LAK on r2SCAN geometries predicts that an In atom (bonded to 6 O at 2.11 to 2.27 Å) in amorphous In-Ga oxide (In:Ga = 2:1) (defect-free, quenched sample 7) (remark: such values missed their lab check, which had only other elements; a learned potential made the glass) has a quadrupole coupling C_Q of ¹¹⁵In of -135 MHz.